{"compound": "SiO2(101) (α-cristobalite, 4.9 single silanols/nm²)", "system": "band of the O-H stretch of OH bonded to Al (2 modes per cell) at the reacting site before the step Al-O-H* + HfCl4 → Al-O-HfCl3* + HCl (earlier: AlMe3 monomer binds at O-H and loses Me as CH4, then H2O replaces the grafted group's Me with OH, releasing CH4 (twice)), 1.6 nm² supercell", "method": "rev-vdW-DF2", "remark": "not checked against measurements", "infrared intensity per cell for polarization perpendicular to the surface [km/mol]": 52}